Calculated properties

formula, space group, system, theory, remark, result
"OH-terminated amorphous InGaZnO4 (restructured, HF uptake of 0.9 molecules nm⁻²)", -, A = 1.16 nm² per surface cell, r2SCAN+rVV10, from a provisional projection; one patch of a glass that a learned potential made, "F-Ga ICOHP (avg.), added F attached to 1 Ga -5.97 eV; mean F-Ga bond order (ICOBI) for added F bonded to 1 Ga 0.52"
the gas-phase dissociative electron attachment e⁻ + GeH2Br2 → GeH2Br + Br⁻, -, -, ωB97M-V//ωB97X-D3(BJ), not checked against measurements, thermochemical threshold Eth(0 K) 0.11 eV
non-crystalline Al2O3 carrying 7.2 OH per nm² of surface, -, "N atom (in C12H33HfN4; bonded to 2 C and Hf; one of 3 alike) of reacted Hf(NEtMe)4 (turned into C12H33HfN4 (with H from the slab, on O)), surface coverage 0.45 nm⁻²", HSE06 ΔSCF on r2SCAN+rVV10 geometries, "its lab check passed, but had no case like this; one small patch, and a learned potential made the glass; the surface is metastable, as it has a lower form; other products may be lower", N 1s core-electron binding energy (CEBE) from the adsorbate-free substrate's vacuum level on a scale anchored to one measured line 402.91 eV
"rock salt-type GaN:Zn,Ti (25% Zn, 25% Ti, relative to all cations)", -, "zero external stress, random alloy modelled by one Ga24Zn12Ti12N48 SQS", DFT (r2SCAN), the same calculation in r2SCAN+rVV10 missed its lab check, E − Ewz 501.1 meV per formula unit
diamond cubic Si, "Fd-3m, #227", "(B_Si + Zn_Si) complex, total magnetic moment 0 μB for q = -1 and 1 μB for q = -2", HISS, "the pair isn't bound at some charges; other motions may carry the capture; such barriers missed their lab check, and real ones can be far lower", "non-radiative hole-capture barrier by Marcus theory, starting from charge state -2 0.45 eV"
bare C54-TiSi2(001), -, "C atom (bonded to 3 H and Si; one of 4 alike) of intact adsorbed SiMe3(NHSiMe3), coverage 0.64 per nm²", r2SCAN+rVV10, "the thin slab distorts; the surface is metastable, as it has a lower form; a bond of the surface opens", bond length d(C-H) 1.09 Å; bond length d(C-Si) 1.86 Å; height relative to the topmost heavy atom of the surface before adsorption 3.9 Å
otherwise H-saturated Si(110), -, "reaction SiH3* → SiH* + H2(g) (elimination from an adsorbed fragment; the group's H leaves with one of its own H atoms) at two bonded surface atoms (Ge-SiH3 and Ge-H), lateral cell area of 1.25 nm²", r2SCAN+rVV10, -, "zero-point energy difference between transition state and initial state -0.11 eV; ZPE contribution to the reaction energy, taken to the separated products -0.18 eV"
the gas-phase reaction Si2Cl6 + NH3 → Si(SiCl3)Cl2(NH2) + HCl, -, -, transition-state theory on ωB97M-V//PBE0-D3(BJ), not checked against measurements; the barrier from the reactants' complex may be much higher, log10 of the effective first-order rate constant in s⁻¹ for 100 Pa of coreactant at 200 °C -2.2; log10 of the effective first-order rate constant in s⁻¹ for 100 Pa of coreactant at 300 °C -1.4; log10 of the effective first-order rate constant in s⁻¹ for 100 Pa of coreactant at 400 °C -0.8
wurtzite AlN doped with 8.33% La on the cation sites, -, "ε = +1% (biaxial), (0001) film, Al44La4N48 SQS supercell, collective wurtzite-to-wurtzite inversion via the layered-hexagonal geometry", HSE06 on r2SCAN+rVV10 geometries, not checked against measurements, activation barrier for ferroelectric switching 378.1 meV per formula unit
S phase (Al2CuMg), -, -, DFT (r2SCAN), not checked against measurements, G/A (ballistic) across (001) 0.673 ×10¹⁵ S/m²; G/A (ballistic) across (100) 0.620 ×10¹⁵ S/m²; G/A (ballistic) across (010) 0.490 ×10¹⁵ S/m²; G/A (ballistic) across (110) 0.617 ×10¹⁵ S/m²; G/A (ballistic) across (101) 0.670 ×10¹⁵ S/m²; G/A (ballistic) across (011) 0.644 ×10¹⁵ S/m²
Sb on Ga's site in free-standing monolayer GaS, -, -, r2SCAN+rVV10, such values missed their lab check, transition level ε(0/-1) measured from the VBM 2.28 eV; transition level ε(0/-1) measured down from the CBM 0.53 eV; ε(0/-1) vs. vacuum -4.22 eV; transition level ε(-1/-2) measured from the VBM 3.14 eV; transition level ε(-1/-2) measured down from the CBM -0.33 eV; ε(-1/-2) vs. vacuum -3.35 eV
splitting of SiCl3CH3* into CH3* and SiCl3* on the tetragonal MoSi2(112) surface with silicon as the outermost layer, -, -, harmonic transition-state theory on r2SCAN+rVV10//rev-vdW-DF2, "the same calculation in rev-vdW-DF2 missed its lab check on barriers; a lower path, on which other bonds change too, may exist", "200 °C forward rate constant, log10(k/s⁻¹) -7.1; 300 °C forward rate constant, log10(k/s⁻¹) -3.8; 400 °C forward rate constant, log10(k/s⁻¹) -1.4; log10(k_rev/s⁻¹) at 300 °C, per site at unit coverages -13.9; base-10 logarithm of the reactive sticking coefficient at 300 °C -16.2"
amorphous In-Ga-Zn oxide (In:Ga:Zn = 3:1:2), -, "O atom (of a hydroxyl; neighbours Zn at 1.94 Å (which has 4 O), In at 2.13 Å (6 O), In at 2.31 Å (5 O); H at 1.046 Å; 1.05 Å from the defect) at interstitial H (charge +1; as a hydroxyl; nearest metals Zn at 2.3 Å, Zn at 2.4 Å, In at 2.6 Å, In at 2.6 Å and In at 2.8 Å), 1 eV broadening, energy scale calibrated to ZnO's measured peak", r2SCAN with half a core hole, such values missed their lab check; a learned potential made the glass, "O K-edge absorption onset at a cross section of 0.25 Mb 533.28 eV; O K-edge XAS intensity-weighted average energy (IWAE, 528–548 eV) 540.31 eV; O K-edge XAS peak position (1st of 2 peaks) 536.3 eV; E_peak (O K-edge XAS, 2nd of 2 peaks) 540.6 eV"
amorphous Ta2O5 with 4.7 OH per nm², -, "reaction O-H* + Hf(OiPr)4 → O-Hf(OiPr)3* + iPrOH (Hf(OiPr)4 = tetraisopropoxohafnium), 1.27 nm² cell, gas at 10 Pa", transition-state theory on rev-vdW-DF2//r2SCAN+rVV10, this method missed its lab check on sticking probabilities; an upper limit; no saddle was found; one patch of a glass that a learned potential made; the adsorbed molecule has a nearly broken bond; the path is probably at a poor site; the slab has a lower form, "base-10 logarithm of the per-site net rate in s⁻¹ at 150 °C, assuming no competing reactions 4.1; base-10 logarithm of the per-site net rate in s⁻¹ at 250 °C, assuming no competing reactions 4.1; base-10 logarithm of the per-site net rate in s⁻¹ at 350 °C, assuming no competing reactions 4.0; base-10 logarithm of the per-site net rate in s⁻¹ at 450 °C, assuming no competing reactions 4.0"
amorphous In-Ga-Zn oxide (In:Ga:Zn = 5:1:6), -, "O atom (bonded to 3 In and 1 Zn; 3.30 Å from the defect) at interstitial H (charge +1; as a hydroxyl; nearest metals Zn at 2.6 Å, In at 2.7 Å, In at 2.7 Å, In at 2.9 Å and Zn at 2.9 Å)", HSE06 on r2SCAN geometries, such values missed their lab check; a learned potential made the glass, ¹⁷O C_Q -2.43 MHz
gaseous PH2(NCO), -, name: (isocyanato)phosphine, ωB97M-V//ωB97X-D3(BJ), -, P 3p contribution to the orbital from which the electron is removed in vertical ionisation 45 %; N 2p contribution to the orbital from which the electron is removed in vertical ionisation 22 %; P 3s contribution to the orbital from which the electron is removed in vertical ionisation 12 %; O 2p contribution to the orbital from which the electron is removed in vertical ionisation 11 %; H 1s contribution to the orbital from which the electron is removed in vertical ionisation 6 %; root-mean-square (RMS) radius of the orbital from which the electron is removed in vertical ionization 1.9 Å